According to rev-vdW-DF2, the reaction Rh(cod)(Cp)* → Rh(cyclo[CCHCHCHCH])(cod)* + H* on Rh(211) precovered with 11.2 H per nm² (1.78 nm² cell, cod: 1,5-cyclooctadiene) has a d_TS(C-H), breaking bond of 1.59 Å, an imaginary frequency of the transition state (magnitude, rigid slab) of 891 cm⁻¹, a q_Bader(ads) at the TS of -0.12 e and a ZPE correction to E_a,fwd of -0.22 eV. According to r2SCAN, an O atom (bonded to 3 Ga; 2.96 Å from the defect) at an O vacancy holding two H (charge 0; as two H on metals; the missing O was bonded to 3 Ga; nearest metals Ga at 1.7 Å, Ga at 1.9 Å, Ga at 2.0 Å, Ga at 3.2 Å and Zn at 3.2 Å) in amorphous Ga-Zn mixed oxide with a molar Ga-to-Zn ratio of 5:1 (remark: not checked against measurements; a learned potential made the glass; includes a lasting rearrangement of the glass; with the core hole its sign may differ) has an initial-state O 1s core-level binding energy shift relative to the O average in the defect-free film of -0.13 eV and a ΔE_B(O 1s, initial state) with respect to the same site in the defect-free cell of -0.07 eV. According to r2SCAN with semicore states, an O atom (bonded to 1 In and 2 Ga at 1.88 to 2.08 Å) in amorphous In-Ga mixed oxide with a molar In-to-Ga ratio of 1:2 (defect-free, quenched sample 8) (remark: such values missed their lab check; a learned potential made the glass) has a ¹⁷O C_Q of 4.74 MHz. According to ωB97M-V//r2SCAN+rVV10, B2H6 on an initially clean (111) surface of Cu2O (coverage 0.81 per nm², reacted: 1 of its B on 1 Cu, 1 of its B on 1 O, 2 of its H on 1 Cu, rearranged, and in the adsorbate 1 B-H bond opened) (remark: not checked against measurements; other products may be lower) has a reactive adsorption energy from the gas (negative if exothermic) of -1.72 eV. According to HSE06 ΔSCF on r2SCAN geometries, an O atom (neighbours Ga at 1.85 Å (which has 4 O), Zn at 1.95 Å (4 O), In at 2.23 Å (5 O); 2.53 Å from the defect) at interstitial H (charge -1; as H on metal; nearest metals In at 1.8 Å, Zn at 2.1 Å, Ga at 2.7 Å, Zn at 3.1 Å and Ga at 3.5 Å) in amorphous multicomponent oxide with In, Ga and Zn cations in a mole ratio of 3:2:1 (remark: not checked against measurements; a learned potential made the glass; usually not the lowest form at this charge; without the cell's charged background, about 0.2 eV higher per unit of positive charge) has an O 1s XPS binding energy shift vs. the mean over O atoms in the defect-free film of -0.42 eV. According to r2SCAN+rVV10 with HSE06 band edges, iodine substituting for selenium (I(Se)) in orthorhombic Sb2Se3 [Pnma, #62] (on the 4c site with 3 Sb neighbours at a mean 2.76 Å, in the growth that favours it most, with chemical potentials relative to the elements of -1.06 eV for I and -0.48 eV for Se) (remark: a lower state may be missing; not checked against measurements) has an E_form at the VBM (q = +1) of 0.00 eV, an E_form at the VBM (q = -1) of 2.31 eV and an E_form (E_F at midgap) of 0.71 eV. At the r2SCAN + T-matrix level, Cr on C's site in 3C-SiC [F-43m] (charge +1, 3 unpaired electrons, Cr relaxed off the site, like an interstitial beside a vacancy) (remark: not checked against measurements; the defect's scattering is probably a little low; a charged defect's resonance can depend on the cell's size; leaves out scattering by the defect's spin or reorientation) shows a frequency of the lowest phonon-scattering resonance, sharp or broad, determined from scattering phase shifts of 4.2 THz. According to transition-state theory on r2SCAN+rVV10, a Sn adatom on bare AlN(10-10) (remark: this method missed its lab check on barriers; assumes that the spin changes freely along the path) has a jump rate per path along the easiest diffusion direction at 25 °C of 8.3e+07 s⁻¹, a jump rate per path along the easiest diffusion direction at 100 °C of 6.9e+08 s⁻¹, a jump rate per path along the easiest diffusion direction at 250 °C of 7.8e+09 s⁻¹ and a jump rate per path along the easiest diffusion direction at 400 °C of 3e+10 s⁻¹.